Computed values

With r2SCAN meta-GGA, we obtain for a Ge-on-Al substitution (Ge<sub>Al</sub>) in Al<sub>3</sub>Zr<sub>5</sub>N [P6<sub>3</sub>/mcm, No. 193] (sublattice concentration 1/12) an energy of substitution of -1.17 eV.
With HSE06 hybrid DFT, we obtain for a Si-on-Ga substitution (Si<sub>Ga</sub>) in Ga<sub>2</sub>Zn<sub>2</sub>Sc [I4/mmm, No. 139] (sublattice concentration 1/10) an energy of substitution of 0.25 eV.
With MACE-MPA-0 (machine-learned potential), we obtain for a Pd-on-Pt substitution (Pd<sub>Pt</sub>) (next to 4 Pt and 8 W) in PtW [Amm2, No. 38] (sublattice concentration 1/18) an energy of substitution of 0.41 eV.
Calculations on As substituting for Bi (site 1 of 2) in Ba2Bi2O7 [Imma] (1 in 8) with r²SCAN+SOC (remark: doubtful: it includes the strain energy of another functional's geometry) yield an energy of substitution of -1.10 eV.
With DFT (PBEsol), we obtain for a Mn-on-Fe substitution (Mn<sub>Fe</sub>) in Pd<sub>5</sub>Fe<sub>4</sub> [I4/mmm, No. 139] (sublattice concentration 1/12) (remark: doubtful: the result may have an error that comes from the set-up or the analysis) an energy of substitution of -0.02 eV.
With r²SCAN+SOC, we obtain for Pd substituting for Nb in A15 Nb3Sn [Pm-3n] (1 in 24) (remark: doubtful: it includes the strain energy of another functional's geometry) an energy of substitution of -0.61 eV.
With PET-MAD-S 1.6 (machine-learned potential), we obtain for a Li-on-As substitution (Li<sub>As</sub>) in tetragonal Cu<sub>3</sub>AsS<sub>4</sub> (sublattice concentration 1/4) an energy of substitution of -0.49 eV.
Calculations on Sr substituting for Nb (site 1 of 3) in Nb5Si3 [Fmmm] (1 in 20) with DFT (PBEsol) yield an energy of substitution of 4.91 eV.
Calculations on La substituting for Y in CaYPd4Al2 [P-6m2] (1 in 4) with TPSS (remark: doubtful: it includes the strain energy of another functional's geometry) yield an energy of substitution of 0.41 eV.
Calculations on Li substituting for Ag in Ti3Ag [P4/nmm] (1 in 8) with DFT (PBEsol) yield an energy of substitution of 0.03 eV.
Calculations on Si substituting for Ga in In2GaP2Sb [Imm2] (1 in 5) with r²SCAN+rVV10 (remark: doubtful) yield an energy of substitution of 1.53 eV.
With r2SCAN meta-GGA, we obtain for a Pd-on-Ni substitution (Pd<sub>Ni</sub>) in NiRh<sub>2</sub>Ti [P4/mmm, No. 123] (sublattice concentration 1/8) an energy of substitution of 0.00 eV.
With BLYP, we obtain for Nb replacing Mo in V2MoCr intermetallic [Fm-3m] (1 out of 8) (remark: doubtful: it includes the strain energy of another functional's geometry) an energy of substitution of 0.56 eV.
Calculations on Si substituting for S (site 4 of 5) in ZnS [Cm] (1 in 20) with DFT (PBEsol) (remark: doubtful) yield an energy of substitution of 4.20 eV.
Calculations on a Nb-on-Mo substitution (Nb<sub>Mo</sub>) in vanadyl molybdate [P4/n, No. 85] (sublattice concentration 1/4) with HSE06 hybrid DFT (remark: doubtful) yield an energy of substitution of -1.08 eV.
With DFT (PBEsol), we obtain for As substituting for Te (site 2 of 3) in Cd4HgSe2Te3 [Cm] (1 in 9) an energy of substitution of 0.95 eV.
With r²SCAN+D3(BJ), we obtain for an Ag-on-Mg substitution (Ag<sub>Mg</sub>) in SnSc<sub>2</sub>MgO<sub>6</sub> [R3, No. 146] (sublattice concentration 1/4) an energy of substitution of 6.96 eV.
Calculations on an O-on-N substitution (O<sub>N</sub>) (next to 1 B) in Ni<sub>2</sub>YLa<sub>2</sub>B<sub>2</sub>N<sub>3</sub> [I4/mmm, No. 139] (sublattice concentration 1/15) with DFT (PBEsol) yield an energy of substitution of -2.28 eV.
Calculations on Tl substituting for Hg in Ag2HgSnS2Te2 [C2] (1 in 4) with MACE-MPA-0 (machine-learned potential) yield an energy of substitution of 0.01 eV.
With DFT-LDA, we obtain for a P-on-Se substitution (P<sub>Se</sub>) in Y<sub>2</sub>TeSe [R3m, No. 160] (sublattice concentration 1/7) (remark: doubtful: it includes the strain energy of another functional's geometry) an energy of substitution of -0.01 eV.
With HSE06 hybrid DFT, we obtain for a Tl-on-Zn substitution (Tl<sub>Zn</sub>) in ZnN<sub>6</sub> [C2, No. 5] (sublattice concentration 1/4) (remark: doubtful: the cell isn't fully relaxed) an energy of substitution of 2.57 eV.
With BEEF-vdW, we obtain for Ge substituting for Ga (site 1 of 4) in In3Ga5P8 [Fmm2] (1 in 10) an energy of substitution of 1.49 eV.
With DFT-LDA, we obtain for Sb substituting for Sn (site 1 of 2) in Sn2Ge9Si [P3m1] (1 in 8) (remark: doubtful: it includes the strain energy of another functional's geometry) an energy of substitution of 0.38 eV.
Calculations on a W-on-Sn substitution (W<sub>Sn</sub>) in Sn<sub>2</sub>Ir [Fm-3m, No. 225] (sublattice concentration 1/16) with DFT (PBEsol) (remark: doubtful) yield an energy of substitution of 0.69 eV.